## rock-salt YSb in Fm3̄m, (001) slab, 15.3 Å film
GGA-PBE results
DOS within ~0.2 eV of E_F: 0.125 states/eV per atom